Crystal, Space group, Method, Result
Mn1 O9 P3, "Pccn, no. 56", r²SCAN+U, electron effective mass 1.70 m_e
C13H14BrNO3, "C2, no. 5", r²SCAN+rVV10, field gradient Vzz (N) -10.1 ×10²¹ V/m²; field gradient's asymmetry (N) 0.06; quadrupole coupling size (N) 4.99 MHz; highest NQR line (N) 3.82 MHz; field gradient Vzz (Br) 70.7 ×10²¹ V/m²; field gradient's asymmetry (Br) 0.01
Hf1 S1 Te1, "P3m1, no. 156", r²SCAN+rVV10, states at the Fermi level 0.036 per eV per atom
C5H9N3O, "P2_1/c, no. 14", r²SCAN+rVV10 shifted to the HSE06 gap, refractive index at long wavelengths 1.70; electronic permittivity 2.88; refractive index at 589 nm 1.72; birefringence at long wavelengths 0.123; birefringence at 589 nm 0.134; Abbe number 38
C14H9Cu2N5S2, P-1, r²SCAN+rVV10, elastic constant (C24) -4.1 GPa; elastic constant (C25) 0.1 GPa; elastic constant (C26) -4.5 GPa; elastic constant (C34) -5.7 GPa; elastic constant (C35) -7.3 GPa; elastic constant (C36) 5.3 GPa
Ag1 Am1 Fr2 I6, "Fm-3m, no. 225", r²SCAN+rVV10, nearest neighbours (Ag–I) 2.97 Å; nearest neighbours (Am–I) 3.07 Å; nearest neighbours (Fr–I) 4.27 Å
Ag2 Na1 P1 Se4, "I-42m, no. 121", r²SCAN+rVV10, field gradient Vzz (Na) 0.39 ×10²¹ V/m²; field gradient's asymmetry (Na) 0.00; quadrupole coupling size (Na) 0.979 MHz; highest NQR line (Na) 0.489 MHz; field gradient Vzz (Ag) 7.53 ×10²¹ V/m²; field gradient's asymmetry (Ag) 0.00
Al5 Co2 Cu1 Ti2, "P4/mbm, no. 127", r²SCAN, "electrons per atom (filled shells, Ti 3d) 2.9; band centre from the Fermi level (filled shells, Ti 3d) -2.00 eV; electrons per atom (filled shells, Co 3d) 8.0; band centre from the Fermi level (filled shells, Co 3d) -2.00 eV; electrons per atom (filled shells, Cu 3d) 9.7; band centre from the Fermi level (filled shells, Cu 3d) -3.64 eV"
In4 Pd1 Y5, "P4/mmm, no. 123", r²SCAN, "electrons per atom (filled shells, In 5p) 2.3; band centre from the Fermi level (filled shells, In 5p) -2.20 eV"
P2 Pr1, "P2_1/c, no. 14", r²SCAN, interband onset 1.03 eV; sunlight absorbed by an opaque piece 59 %; daylight through a 10 nm film 33 %; width of hyperbolic range 0.00 eV; mean interband ε2 from 800 to 2500 nm 2.8
Pa1 Rb3 S8, "I-42m, no. 121", r²SCAN + SOC, valence spin splitting 0.00 meV; conduction spin splitting 12 meV; conduction spin splitting coefficient α 0.06 eV Å
Ag3 In1 Y4, "R-3m, no. 166", r²SCAN, unscreened plasma energy of free electrons 3.77 eV; lowest plasmon 11.76 eV; plasmonic quality −ε1/ε2 at 633 nm 0.10; sunlight absorbed by an opaque piece 46 %; daylight through a 10 nm film 40 %; width of hyperbolic range 0.00 eV
NbPd3Pt4, I4/mmm, r²SCAN, states at the Fermi level per eV per atom of its element (Nb 4d) 0.53; states at the Fermi level per eV per atom of its element (Pd 4d) 0.73; states at the Fermi level per eV per atom of its element (Pt 5d) 0.55
In2GeSe, I-42d, r²SCAN+rVV10, field gradient Vzz (In) -22.6 ×10²¹ V/m²; field gradient's asymmetry (In) 0.42; quadrupole coupling size (In) 423 MHz; highest NQR line (In) 69.4 MHz; field gradient Vzz (Ge) -0.59 ×10²¹ V/m²; field gradient's asymmetry (Ge) 0.00
Ca2 O8 Sr1 V2, "R-3, no. 148", r²SCAN, gap slope with pressure 9.8 meV/GPa; calculated gap slope with log volume -0.96 eV; calculated least direct gap slope with log volume -1.17 eV; hydrostatic bulk modulus 98.1 GPa
Al1 Cu3, "P4/mmm, no. 123", r²SCAN, mean Bader charge (Cu) -0.54 e; mean Bader charge (Al) 1.61 e